With r2SCAN+rVV10, we obtain for a free-standing α-Al2O3(10-10) slab (corundum, R-3c) with 12 cation layers (indexed with a = 4.8 Å, b = 4.8 Å, c = 13.0 Å, 2 × (3 O → 2 N) per face per 62 Å² cell) (remark: not checked against measurements) a mean d(N–cation) of interior N with 4 cation neighbours of 1.92 Å and a mean Bader charge, N with CN = 4 (cations), inside the film of -2.37 e.